DFT results

PBE gives InCu4U in No. 216 a largest atomic moment of 2.34 μB, a magnetisation of 0.00 T, a size of the spin polarisation at Fermi level of 0.0 % and a lead of parallel spins over the best other order of -40 meV per magnetic atom.
r2SCAN gives Os2WHfSc2 in No. 123 a largest atomic moment of 1.49 μB, a magnetisation of 0.00 T, a size of the spin polarisation at Fermi level of 0.0 % and a lead of parallel spins over the best other order of -42 meV per magnetic atom.
r2SCAN+U predicts that FeKRb2F5 in No. 44 (remark: the magnetic order is undecided) has a largest atomic moment of 3.36 μB, a magnetisation of 0.28 T and a lead of parallel spins over the best other order of 0.0 meV per magnetic atom.
r2SCAN gives Y5Co2Te2 in Cmcm a largest atomic moment of 1.44 μB, a magnetisation of 0.01 T, a size of the spin polarisation at Fermi level of 5 % and a lead of parallel spins over the best other order of 4 meV per magnetic atom.
r2SCAN predicts that LiCrMoCl7 in Pc has a largest atomic moment of 2.68 μB, a magnetisation of 0.13 T and a lead of parallel spins over the best other order of -68 meV per magnetic atom.
r2SCAN gives Ir2NdK3O9 in No. 194 (remark: 4f moments left out) a largest atomic moment of 0.98 μB, a magnetisation of 0.00 T and a lead of parallel spins over the best other order of -160.6 meV per magnetic atom.
r2SCAN predicts that Fe5Na3O8 in No. 1 has a largest atomic moment of 3.53 μB, a magnetisation of 0.17 T and a lead of parallel spins over the best other order of -257.5 meV per magnetic atom.
r2SCAN predicts that PtV in No. 123 has a largest atomic moment of 1.10 μB, a magnetisation of 0.00 T, a size of the spin polarisation at Fermi level of 0.0 % and a lead of parallel spins over the best other order of -43 meV per magnetic atom.
r2SCAN gives VCrTl2Cl6 in No. 12 a largest atomic moment of 3.36 μB, a magnetisation of 0.00 T and a lead of parallel spins over the best other order of -85 meV per magnetic atom.
r2SCAN gives CuNi3H2 in No. 65 a largest atomic moment of 0.46 μB, a magnetisation of 0.15 T, a size of the spin polarisation at Fermi level of 44 % and a lead of parallel spins over the best other order of 9 meV per magnetic atom.
HSE06 predicts that VYb2O4 in No. 138 has a largest atomic moment of 1.48 μB and a magnetisation of 0.14 T.
PBE gives LaU2Se4 in I-42d a largest atomic moment of 2.66 μB, a magnetisation of 0.47 T, a size of the spin polarisation at Fermi level of 89 % and a lead of parallel spins over the best other order of 34 meV per magnetic atom.
r2SCAN+U+rVV10 gives KMnO2 in P21/m a largest atomic moment of 3.32 μB, a magnetisation of 0.00 T and a lead of parallel spins over the best other order of -47 meV per magnetic atom.
r2SCAN predicts that FeNaP in No. 129 has a largest atomic moment of 2.69 μB, a magnetisation of 0.00 T and a lead of parallel spins over the best other order of -286 meV per magnetic atom.
r2SCAN predicts that K4Fe2O3 in Ama2 has a largest atomic moment of 2.52 μB, a magnetisation of 0.00 T and a lead of parallel spins over the best other order of -111 meV per magnetic atom.
r2SCAN+U gives Cr2Li3O5 in No. 1 a largest atomic moment of 2.36 μB and a magnetisation of 0.00 T.
r2SCAN+U predicts that Mo2NbF9 in No. 164 has a largest atomic moment of 1.73 μB, a magnetisation of 0.00 T and a lead of parallel spins over the best other order of -87 meV per magnetic atom.
vdW-DF-cx gives lanthanum monobromide in No. 164 (remark: the magnetic order is undecided) a largest atomic moment of 0.28 μB, a magnetisation of 0.14 T, a size of the spin polarisation at Fermi level of 44 % and a lead of parallel spins over the best other order of 0.0 meV per magnetic atom.
r2SCAN+U gives MnMgCl4 in No. 18 a largest atomic moment of 4.49 μB, a magnetisation of 0.00 T and a lead of parallel spins over the best other order of -15 meV per magnetic atom.
PBE gives PtNiCo2N in No. 123 a largest atomic moment of 1.45 μB, a magnetisation of 0.84 T, a size of the spin polarisation at Fermi level of 69 % and a lead of parallel spins over the best other order of 45 meV per magnetic atom.
r2SCAN+U predicts that FeKBr4 in No. 82 has a largest atomic moment of 3.89 μB, a magnetisation of 0.00 T and a lead of parallel spins over the best other order of -1 meV per magnetic atom.
PBE predicts that VCoLa2O6 in No. 14 has a largest atomic moment of 2.25 μB, a magnetisation of 0.19 T, a size of the spin polarisation at Fermi level of 100 % and a lead of parallel spins over the best other order of 19 meV per magnetic atom.
r2SCAN predicts that RuFeSb in No. 216 has a largest atomic moment of 3.10 μB, a magnetisation of 0.64 T, a size of the spin polarisation at Fermi level of 100 % and a lead of parallel spins over the best other order of 87 meV per magnetic atom.
r2SCAN gives Fe2Zn2Ba4O9 in No. 5 a largest atomic moment of 3.59 μB, a magnetisation of 0.00 T and a lead of parallel spins over the best other order of -231 meV per magnetic atom.